{"formula": "Zn7SrO8", "sg": "P3m1", "xc": "DFT-HSE06", "magnetic moment per atom [μB/atom]": 0.00}
{"formula": "SnBi4Te7", "sg": "P-3m1", "xc": "r2SCAN+rVV10", "magnetic moment per atom [μB/atom]": 0.00}
{"formula": "BiMg2VO6", "sg": "Cmcm", "xc": "DFT-r2SCAN", "magnetic moment per atom [μB/atom]": 0.00}
{"formula": "Ti7Fe9O24", "sg": "P1", "xc": "r2SCAN+U", "remark": "the magnetic order is undecided", "magnetic moment per atom [μB/atom]": 0.70}